DFT results

[PBE+D3(BJ)] Bi2Sb2Se3Te2S [Cm]: formation energy = -0.3 eV/atom
[PET-OMat-S (machine-learned potential)] CoGa2 [P4/mmm]: formation energy = -0.2 eV/atom
[GGA-PBEsol] Co6Rh4PtIr [P1]: formation energy = 0.0 eV/atom
[GGA-PBEsol] zirconium nitride fluoride (ZrNF) [F-43m]: formation energy = -2.4 eV/atom